{"formula": "rock-salt CaS", "sg": "Fm-3m", "xc": "HSE06@PBE", "calculated VBM–CBM gap [eV]": 3.50, "lab value": "band gap 4.4 eV (indirect)"}
{"formula": "ordered Mg0.5Zn0.5O", "sg": "P-6m2", "case": "+1% biaxial strain in the (0001) plane", "xc": "HSE06@PBE", "calculated VBM–CBM gap [eV]": 2.91, "lab value": "Mg0.5Zn0.5O (alloy): band gap 4.5 eV (film)"}